Calculated properties

When orthorhombic NaIn$_{4}$Br$_{5}$ [Pmma] is calculated with r2SCAN+rVV10, the net spin moment is 0.0 Bohr magnetons per atom.

When orthorhombic LaRu$_{3}$Si$_{2}$ [Cccm] is calculated with r2SCAN, the net spin moment is 0.0 Bohr magnetons per atom.

We ran r2SCAN on rhombohedral TlInBr$_{2}$ [R$\bar{3}$m] and found that its net spin moment is 0.0 Bohr magnetons per atom.

When trigonal NiRe$_{2}$O$_{8}$ [P$\bar{3}$] is calculated with PBE, the net spin moment is 0.2 Bohr magnetons per atom.

We ran r2SCAN+rVV10 on rhombohedral Co$_{7}$O$_{12}$ [R$\bar{3}$] and found that its net spin moment is 0.4 Bohr magnetons per atom.

When rhombohedral Zn$_{2}$P$_{2}$Se$_{6}$ [R$\bar{3}$] is calculated with HSEsol, the net spin moment is 0.0 Bohr magnetons per atom.

When trigonal HgAsO$_{3}$ [P$\bar{3}$1m] is calculated with r2SCAN+D4, the net spin moment is 0.0 Bohr magnetons per atom.

We ran r2SCAN on orthorhombic Ca$_{2}$PdH$_{4}$ [Imm2] and found that its net spin moment is 0.0 Bohr magnetons per atom.

We ran r2SCAN on hexagonal LuAuAl [P$\bar{6}$2m] and found that its net spin moment is 0.0 Bohr magnetons per atom.

When K2AgMnCl6 [I4/m] is calculated with r2SCAN+U, the net spin moment is 0.4 Bohr magnetons per atom.

When cubic Ba$_{2}$MgF$_{6}$ [Fm$\bar{3}$m] is calculated with r2SCAN0, the net spin moment is 0.0 Bohr magnetons per atom.

When orthorhombic CeBeN$_{2}$ [Cmcm] is calculated with r2SCAN, the net spin moment is 0.0 Bohr magnetons per atom.

When monoclinic Mn$_{4}$As$_{3}$O [Pm] is calculated with r2SCAN, the net spin moment is 0.0 Bohr magnetons per atom.

When orthorhombic KSb [C222$_{1}$] is calculated with HSEsol, the net spin moment is 0.0 Bohr magnetons per atom.

We ran r2SCAN on hexagonal KI [P$\bar{6}$m2] and found that its net spin moment is 0.0 Bohr magnetons per atom.

When tetragonal KCaAs [P4/nmm] is calculated with HSEsol, the net spin moment is 0.0 Bohr magnetons per atom.

When hexagonal Sc$_{2}$MnFe$_{3}$ [P6$_{3}$/mmc] is calculated with r2SCAN, the net spin moment is 0.0 Bohr magnetons per atom.

When cubic Ba$_{2}$OsH$_{6}$ [Fm$\bar{3}$m] is calculated with r2SCAN, the net spin moment is 0.0 Bohr magnetons per atom.

When monoclinic CuCdBS$_{3}$ [P2$_{1}$] is calculated with HSEsol, the net spin moment is 0.0 Bohr magnetons per atom.

We ran r2SCAN on BMoO4 [#141] and found that its net spin moment is 0.0 Bohr magnetons per atom.

When TaVCoB5 [Cmcm] is calculated with r2SCAN, the net spin moment is 0.0 Bohr magnetons per atom.

When γ-FeO(OH) [Cmc2$_{1}$] is calculated with PBE, the net spin moment is 0.0 Bohr magnetons per atom.

We ran r2SCAN on K2PtS2 [Immm] and found that its net spin moment is 0.0 Bohr magnetons per atom.

We ran r2SCAN+rVV10 on triclinic CaCO$_{3}$ [P$\bar{1}$] and found that its net spin moment is 0.0 Bohr magnetons per atom.